Simulation summary

low-density amorphous InGaZnO4 (5.24 g/cm³), O atom (bonded to 2 In and 1 Ga; 2.86 Å from the defect) at interstitial H (charge -1; as a hydroxyl; nearest metals In at 2.6 Å, In at 2.6 Å, Ga at 2.7 Å, Ga at 2.8 Å and In at 2.8 Å) / LAK on r2SCAN geometries (remark: such values missed their lab check; a learned potential made the glass; metals trap two of the electrons, and in HSE06 such forms are almost never as stable as charge +1) / C_Q (e²qQ/h) of ¹⁷O 3.73 MHz